DFT results

Formula & System & Theory & Remark & Isotropic hyperfine parameter a(⁶⁹Ga) [MHz] & Anisotropic part (A∥ − a_iso)/2 of the ⁶⁹Ga hyperfine interaction [MHz] \\
\hline
hexagonal GaN & Li–In defect pair (Li_Ga–In_Ga), charge 0, spin 1, about C1 symmetry, nucleus: Ga with 4 N at 1.92 to 1.95 Å, 1.95 Å from the atom with the most spin & PBEsol on HSE06 geometries & the isotropic part lacks core polarization & -34.6 & 1.04 \\